With r2SCAN, we obtain for KCu6O8 (I4/mmm) a net magnetization of 0.00 Bohr magnetons per atom.

Calculations on the NbVN3(132) surface (Cmcm) with r2SCAN yield a work function of 4.47 eV.

With r2SCAN+rVV10, we obtain for alpha-Zn2V2O7 (C2/c) an E_form of -2.26 eV atom⁻¹.

With LDA, we obtain for ThPdSn (Pnma) a net magnetization of 0.00 Bohr magnetons per atom.

With r2SCAN, we obtain for brannerite-type ZnV2O6 a net magnetization of 0.00 Bohr magnetons per atom.

With PBEsol, we obtain for the α-WB(105) surface (I41/amd) a work function of 5.05 eV.

Calculations on NaTbMgZr2B5 (P-3) with r2SCAN+rVV10 yield an E_form of -0.73 eV atom⁻¹.

Calculations on Y3ScS6 (Ia-3) with r2SCAN yield a net magnetization of 0.00 Bohr magnetons per atom.

With r2SCAN, we obtain for the (101) surface of TlCaPb2SnV3O12 (P-1) a specific surface energy of 0.36 J/m2.

With r2SCAN, we obtain for the (100) surface of Re3B4 (Cmcm) a specific surface energy of 3.81 J/m2.

With r2SCAN, we obtain for KBa3Pb3Cl13 (R3) a theoretical density of 3.87 g/cc, a decomposition energy (negative if stable) of 54 meV/atom and an E_coh of 3.75 eV atom⁻¹.

Calculations on MgNiTi4O10 (Pmma) with HSE06 yield an average volume per atom of 11.2 Å3/atom.

Calculations on interstitial He in NaZr6C2 (P-3m1) with r2SCAN yield a He–host binding energy for a single guest atom of -0.89 eV, an effective volume of one added helium atom of 8.8 Å³ and a total magnetic moment of the cell with one extra He atom relative to the pristine cell of -0.49 μ_B.

Calculations on Ag2Al2TeS3 (C2) with r2SCAN yield a calculated band gap of 2.07 eV.

With HSE06, we obtain for SnGe4Si (P42/n) a calculated band gap of 0.62 eV.

Calculations on Y2Mg2Ru (I4/mmm) with r2SCAN yield a theoretical density of 4.56 g/cc, a decomposition energy (negative if stable) of -8 meV/atom, an E_coh of 3.84 eV atom⁻¹ and a DOS at EF of 0.47 per eV per atom.

Calculations on the (201) surface of CaGe2O5 (Pbam) with r2SCAN yield an electron affinity χ from a semilocal functional of 3.75 eV and an ionization energy (IE) calculated with a semilocal XC functional of 7.54 eV.

Calculations on Mn3CoSi4 (R3) with r2SCAN yield an average energy of a set of vacancies of 1.10 eV.

Calculations on the AlOF(001) surface (Pnma) (atoms: as cut) with r2SCAN+rVV10 yield an ionization energy (IE) calculated with a semilocal XC functional of 5.54 eV and an electron affinity χ from a semilocal functional of -0.60 eV.

Calculations on Ta2WB2 (P4/mbm) with r2SCAN yield an average volume per atom of 12.2 Å3/atom.

With r2SCAN+rVV10, we obtain for Rb3LiMgCl6 (R-3c) a theoretical density of 2.83 g/cc, a decomposition energy (negative if stable) of 5 meV/atom and an E_coh of 3.52 eV atom⁻¹.

With r2SCAN, we obtain for Ti9Nb9Zn17Ga37 (Immm) a bulk modulus of 126 GPa.

With BEEF-vdW, on RPBE's structures, we obtain for the Zr4CN3(01-18) surface (R-3m) a BEEF-vdW hydrogen adsorption energy E_ads of -0.09 eV, a BEEF-vdW nitrogen adsorption energy E_ads of -0.26 eV and a hydrogen adsorption energy minus nitrogen adsorption energy with the BEEF-vdW functional of 0.18 eV.

Calculations on Ce4N3 (Pm-3m) with r2SCAN yield an average volume per atom of 18.5 Å3/atom.

Calculations on molybdite (MoO3) (ion: H, by: interstitial, directions: 1) with r2SCAN+U (on a learned potential's structures, which DFT didn't relax again where its forces were small, with any size correction from that potential's own relaxations) (remark: here with no correction for the supercell's size) yield a hydrogen interstitial migration energy along the most favorable pathway of 0.09 eV.

With DD-RSH-CAM with spin-orbit coupling, we obtain for (AsH3)(H2S)3(As4S4)4 (P1) a calculated band gap of 3.09 eV.

With r2SCAN, we obtain for the RbPd2Te2(001) surface (I4/mmm) (slab: large) an E_ads of OH (r2SCAN) of 0.42 eV, an E_ads of OOH (r2SCAN) of 3.57 eV and a r2SCAN adsorption energy difference (OH minus OOH) of -3.16 eV.

Calculations on Y2NiCu3 (P21/m) with PBEsol yield a calculated band gap of 0.00 eV.

Calculations on Sc7SnN7 (P4/mmm) with PBEsol yield a theoretical density of 4.82 g/cc, a decomposition energy (negative if stable) of 78 meV/atom and a DOS at EF of 0.10 per eV per atom.

Calculations on Li2(NH3)Te (P21/c) with vdW-DF3-opt2 yield an average volume per atom of 13.8 Å3/atom.

With HSE06, we obtain for NbF4 (I4/mmm) a calculated band gap of 2.47 eV.

Calculations on the Bi3TaO7(011) surface (C2221) with r2SCAN yield a specific surface energy of 0.57 J/m2.